DFT results

Calculations on TiBiSe2 in P-6m2 with DFT (PBEsol) yield a lowest ω_opt(Γ) (< 0 if imaginary) of 33.92 cm-1.

With hybrid DFT (HSE06), we obtain for IrNiSn4 in R-3m a lowest ω_opt(Γ) (< 0 if imaginary) of 65.38 cm-1.

Calculations on monoclinic Ga2S3 in Cc (+2.4% biaxial strain in the (001) plane, other dimensions held) with DFT (r2SCAN) yield a strain energy per atom of 5.781 meV atom⁻¹ and a mean in-plane normal stress in the tension-positive convention of 1.638 GPa.

With LAK, we obtain for GaIn3Sb3As in Pmm2 an E_form of -0.32 eV atom⁻¹.

Calculations on CuZnHgBS4 in I-4 with hybrid DFT (HSE06) (remark: doubtful: the cell and its end members may not have kept one structure) yield a ΔE_mix vs. I-4 CuHg2BS4 and I-4 CuZn2BS4 of -13.32 meV atom⁻¹.

Calculations on Li2PbGeS3Se in Cm (+2% biaxial strain in the (010) plane, other dimensions held) with DFT (r2SCAN) yield a strain energy per atom of 4.245 meV atom⁻¹ and a mean in-plane normal stress in the tension-positive convention of 1.445 GPa.

Calculations on LaLuCu2O2S2 in P4mm with hybrid DFT (HSE06) yield a crystallographic density D_x of 7.008 g/cc, an avg. NN distance r_NN of 2.316 Å, a unit-cell parameter a of 3.880 Å, a cell length c of 8.455 Å and an average of the 4 shortest interatomic distances from the S site of 2.414 Å.

With N12, we obtain for rocksalt AlN (-1.5% biaxial strain in the (111) plane) a strain energy per atom of 8.905 meV atom⁻¹ and a mean in-plane normal stress in the tension-positive convention of -11.96 GPa.